{"formula": "low-density non-crystalline InGaZnO4 (mass density 5.53 g/cm³)", "case": "O atom (bonded to 2 In and 1 Ga; 2.83 Å from the defect) at an O vacancy holding one H (charge -1; as H on metal; the missing O was bonded to 3 In and 1 Ga; nearest metals Ga at 1.9 Å, In at 2.6 Å, In at 2.7 Å, In at 3.1 Å and Ga at 3.2 Å)", "xc": "HSE06 on r²SCAN geometries", "remark": "such values missed their lab check; a learned potential made the glass; metals trap two of the electrons, and in HSE06 such forms are almost never as stable as charge +1; includes a lasting rearrangement of the glass", "quadrupole coupling C_Q of ¹⁷O [MHz]": 6.69}